First-principles data

We ran HSE06 on RuTlKO₄ in #2 and found that its largest unsigned sphere-projected magnetic moment among ruthenium sites is 0.82 μB and its largest unsigned sphere-projected magnetic moment among oxygen sites is 0.29 μB. When V₂ScO₆ in #8 is calculated with HSE06, the largest unsigned sphere-projected magnetic moment among vanadium sites is 0.70 μB. We ran HSE06 on MnAgBr₆ in #12 and found that its largest unsigned sphere-projected magnetic moment among manganese sites is 3.95 μB. When MnMgCs₂H₆ in #164 is calculated with HSE06, the largest unsigned sphere-projected magnetic moment among manganese sites is 0.81 μB. When V₃SbP₄O₁₆ in #6 is calculated with HSE06, the largest unsigned sphere-projected magnetic moment among vanadium sites is 1.54 μB. When Ti₂K₅F₁₂ in #1 is calculated with HSE06, the largest unsigned sphere-projected magnetic moment among titanium sites is 0.71 μB. When WFeO₄Cl in #129 is calculated with HSE06, the largest unsigned sphere-projected magnetic moment among iron sites is 3.98 μB and the largest unsigned sphere-projected magnetic moment among chlorine sites is 0.10 μB. When Nb₄GaTe₆Se₂ in #44 is calculated with HSE06, the largest unsigned sphere-projected magnetic moment among niobium sites is 0.25 μB. When MoZnMgO₄ in #74 is calculated with HSE06, the largest unsigned sphere-projected magnetic moment among molybdenum sites is 1.01 μB. We ran HSE06 on Cu₃YPb₂Ba₂O₈ in #17 and found that its largest unsigned sphere-projected magnetic moment among copper sites is 0.67 μB. We ran HSE06 on IrPdFeO₆ in #163 and found that its largest unsigned sphere-projected magnetic moment among iron sites is 3.90 μB, its largest unsigned sphere-projected magnetic moment among iridium sites is 0.81 μB and its largest unsigned sphere-projected magnetic moment among palladium sites is 0.26 μB. When NiKRb₂F₆ in #139 is calculated with HSE06, the largest unsigned sphere-projected magnetic moment among nickel sites is 0.83 μB. When Ni3Mn3Te2O16 in Cm is calculated with HSE06, the largest unsigned sphere-projected magnetic moment among manganese sites is 2.65 μB, the largest unsigned sphere-projected magnetic moment among nickel sites is 1.67 μB and the largest unsigned sphere-projected magnetic moment among oxygen sites is 0.13 μB. When RbNiSnS3 in P21/m is calculated with HSE06, the largest unsigned sphere-projected magnetic moment among nickel sites is 1.06 μB and the largest unsigned sphere-projected magnetic moment among sulfur sites is 0.11 μB. We ran HSE06 on N₂H₈Cu₃P₄O₁₂F₄ in #14 and found that its largest unsigned sphere-projected magnetic moment among copper sites is 0.80 μB. We ran HSE06 on Pt₂LiNa₂O₆ in #12 and found that its largest unsigned sphere-projected magnetic moment among oxygen sites is 0.17 μB and its largest unsigned sphere-projected magnetic moment among platinum sites is 0.17 μB.